Computed values

Compound  Symmetry  System  Functional  Remark  Substitution energy E<sub>sub</sub> [eV]
cubic double perovskite strontium aluminum tantalate  -  Cu atom occupying a Ta lattice site, 1 in 4  DFT (PBEsol)  -  11.93
SSeW  P-6m2  Br atom occupying a S lattice site, 1 in 8  HSE06+D3(BJ)  doubtful: it includes the strain energy of another functional's geometry  2.26